Computed values

When the reaction RuO4 → RuO4* (in which the surface's Si-N bond parts) at a full inhibitor layer of 2,2,6,6-tetramethyl-3,5-heptanedione (enol) (bound by Hthd + NH2* → C11H19O2* + NH3; 1.7 per nm²), less one molecule per cell, on a-Si3N4 with 4.3 NH2/nm² and 4.3 NH/nm² (in-plane cell area 1.16 nm²) is calculated with HSE06-D3(BJ)//r²SCAN+rVV10 (remark: not checked against measurements; from a constrained structure, not a true saddle; its edge-sharing tetrahedra may be unusually reactive; one patch of a glass that a learned potential made; the reference layer relaxed to a lower form; the slab has a lower form), the TS energy relative to separated reactants is 3.21 eV, the reaction barrier from the adsorbed state is 3.93 eV and the shift of the transition-state energy by the inhibitor, inhibited less uninhibited surface, each at its best site is 2.66 eV.